LiSnAs [R-3m] by r2SCAN+rVV10 -> volume per atom 22 Å³ per atom
Zr4InSe8 [R-3m, No. 166], element: Zr by r2SCAN -> average Zr 3d5/2 screening shift -0.09 eV
Sc6CN2 [C2/m, No. 12] by r2SCAN, with independent particles -> 365 nm k value of the film 1.33, film RI at 365 nm 2.25
LiBa2Cu [P63/mmc] by phonons alone in r2SCAN, at 300 K (remark: relaxed again to a volume 8% larger than its try's) -> electron mean free path λ at 300 K (r2SCAN, with any SOC correction) 8.3 nm, ρph(300 K) 63.10 μΩ·cm
Co4VTi5 [P4/mmm, No. 123] by r2SCAN -> calculated electronic band gap 0.0 eV
AgLa2CsS4 [Cmcm, No. 63] by HSE06 -> calculated minimum direct band gap 2.38 eV
Al2MgSi2 [P-3m1, No. 164] by time-dependent r2SCAN -> energy of the dominant peak in the electron energy-loss spectrum from time-dependent DFT 15.3 eV
Sr3Si4 [Immm, No. 71] by r2SCAN -> volume per atom 25 Å³ per atom
Ga2CaLi3 [Cmcm, No. 63] by PBEsol -> heat of formation -0.3 eV/atom
Sb (antimony) [Im-3m, No. 229] by r2SCAN+rVV10 -> crystallographic density Dx 7.63 g/cm3, energy relative to the most stable decomposition products 319 meV/atom, atomization energy per atom 2.48 eV/atom, DOS at the Fermi level 0.59 per eV per atom; vs expt.: Sb (R-3m): cohesive energy 60.8 kcal/mol (298 K, heat of sublimation); Sb (grey, R-3m): density 6.69 g/cm³
HfLa2O5 [Pnma, No. 62], (110) face by r2SCAN -> specific surface energy 1.0 J/m²
zinc blende indium arsenide by r2SCAN+rVV10 -> crystallographic density Dx 5.60 g/cm3, energy relative to the most stable decomposition products -274 meV/atom, atomization energy per atom 3.21 eV/atom; vs expt.: density 5.667 g/cm³ (cubic, 300 K), cohesive energy 144 kcal/mol, or 3.12 eV per atom (zincblende)
CoCaSi2O6 pyroxene by r2SCAN+U -> Debye-averaged speed of sound 4.56 km/s, maximum sound velocity over all directions 8.75 km/s, minimum sound velocity over all directions 3.55 km/s, polycrystalline acoustic impedance 27.7 MRayl, Cahill–Watson–Pohl κL,min at T = 300 K 1.36 W/(m·K)
Cu3Ni [Pm-3m, No. 221] by r2SCAN -> volume per atom 11 Å³ per atom
Pd2PtAg [R-3m], spin-orbit: if heavy by the bands' velocities (r2SCAN, with PBEsol's spin-orbit correction) -> bare plasma frequency from the r2SCAN functional, after any correction for spin-orbit effects 5.72 eV
HoSe2 [P4/nmm, No. 129], (112) face by r2SCAN+rVV10 (remark: perhaps lowered by a distortion) -> specific surface energy 0.7 J/m²